| Compound | System | Method | Remark | Core-level Hf 4f7/2 binding-energy shift (relative to Hf bonded to 4 O in gaseous Hf(OtBu)4) [eV] |
|---|---|---|---|---|
| hydroxylated (-111) surface of monoclinic HfO2 with 2.3 terminal and 2.3 bridging OH groups per nm² | Hf atom (in C8H18HfO2; bonded to 2 O, and to 3 O of the surface) of the adsorbed product of the step O-H* + O-Hf(OtBu)3* → (O)2Hf(OtBu)2* + tBuOH (earlier: Hf(OtBu)4 binds at O-H and loses OtBu as tBuOH), 0.76 nm⁻² coverage | PBEsol ΔSCF on r2SCAN+rVV10 geometries | not checked against measurements; the product may have lower forms; less sure for a transition metal in a compound | -0.11 |